Computed values

[r²SCAN+rVV10] one Cr adatom on freestanding perfect h-BN monolayer with the in-plane lattice expanded by 2% biaxially, where the adatom comes to rest: Bader charge of Cr = 0.12 e, m_Hirshfeld(Cr) = 5.62 Bohr magnetons, total magnetization = 6 Bohr magnetons, distance of closest approach between Cr and N atoms = 2.56 Å
[r2SCAN meta-GGA] MoSi2 in I4/mmm, Cr migration by the interstitial mechanism: QTAIM charge of Cr in the ground-state configuration = -0.59 e, magnetic moment of the chromium atom in the minimum-energy configuration = 0 Bohr magnetons, defect relaxation volume in the ground state = 20.9 Å³, shortest Cr–Si interatomic distance in the most stable configuration = 2.14 Å, shortest Cr–Mo interatomic distance in the most stable configuration = 2.31 Å